GGA-PBEsol run on In4P2AsSb (space group P3m1) (remark: without LO-TO splitting) finished: top zone-centre optical mode = 309 cm⁻¹
SevenNet-l3i5 (machine-learned potential) run on platinum monosulfide (space group P42/m), ε_biax = +1.5% in the (001) plane, all other strains zero (remark: without LO-TO splitting) finished: top zone-centre optical mode = 400 cm⁻¹
r²SCAN run on orthorhombic platinum silicide, ε_biax = +3% in the (100) plane, all other strains zero (remark: without LO-TO splitting) finished: top zone-centre optical mode = 384 cm⁻¹
GGA-PBEsol run on ScCdNi4 (space group F-43m) (remark: without LO-TO splitting) finished: top zone-centre optical mode = 354 cm⁻¹
GGA-PBEsol run on TaSi2CGe2 (space group Imm2) (remark: without LO-TO splitting) finished: top zone-centre optical mode = 845 cm⁻¹
r²SCAN run on rubidium hydrogen sulfide (space group Cmcm), 4.5 GPa (remark: without LO-TO splitting) finished: top zone-centre optical mode = 2702 cm⁻¹
vdW-DF2 run on L12 Fe3Ga (space group Pm-3m), +2% biaxial strain in the (001) plane, other dimensions held (remark: without LO-TO splitting) finished: top zone-centre optical mode = 239 cm⁻¹
EAM (force field) run on gamma titanium aluminide (remark: without LO-TO splitting) finished: top zone-centre optical mode = 411 cm⁻¹
MACE-MPA-0 (machine-learned potential) run on LaLuSbTe (space group R3m) (remark: without LO-TO splitting) finished: top zone-centre optical mode = 138 cm⁻¹
GGA-PBEsol run on Cd3SSeTe (space group P3m1) (remark: without LO-TO splitting) finished: top zone-centre optical mode = 267 cm⁻¹
r²SCAN run on Si3C (space group C2/m) (remark: without LO-TO splitting) finished: top zone-centre optical mode = 680 cm⁻¹
HSE run on TiRuPdGa (space group I-4m2) (remark: without LO-TO splitting) finished: top zone-centre optical mode = 257 cm⁻¹